Calculated properties

K3Cu3As2 (R-3m) / DFT (r2SCAN) / static dielectric constant: 11
YAuGe (P63mc) / DFT (r2SCAN) / density of states within about 0.2 eV of the Fermi level: 0.342 states/eV per atom
ZnZrRh (P4/nmm) / DFT (PBEsol) / volume: 16 Å³/atom
NbAgCu4 (F-43m), cell parameters taken from NbRuCu4 / MS-B86bl / density of states within about 0.2 eV of the Fermi level: 0.405 states/eV per atom